r2SCAN+rVV10 predicts that a free-standing (111) film of 5 cation layers cut from cubic (Fm-3m) ZrO2 (with 1 HF taken up on each face per 45 Å² cell) (remark: not checked against measurements; the film left that phase as it relaxed, and what it became depends on the search; the bare film was held to its symmetry) has an adsorption energy per HF relative to the bare film (negative if favorable) of -2.622 eV.

LDA on r2SCAN+rVV10 geometries gives a freestanding HfO$_2$ membrane with (100) faces and 6 cation layers, derived from the antipolar orthorhombic Pbca polymorph (2 adsorbed HF per face per 26 Å² surface unit cell, indices based on a 10.0 × 5.2 × 5.0 Å unit cell) (remark: not checked against measurements; the bare film is only metastable) an adsorption energy per HF relative to the bare film (negative if favorable) of -2.630 eV.

LDA on r2SCAN+rVV10 geometries gives a free-standing (101) slab of polar orthorhombic (Pca21) Hf$_{0.5}$Zr$_{0.5}$O$_2$ with 8 cation layers (polar axis along c, alternating Hf and Zr planes, 4 H$_2$O adsorbed on each surface and 1 H⁺ transferred from the positive to the negative surface per 37 Å² cell) (remark: not checked against measurements; the bare film is only metastable) a reaction energy per cell of the bare film taking up H$_2$O (negative when exothermic) of -14.279 eV.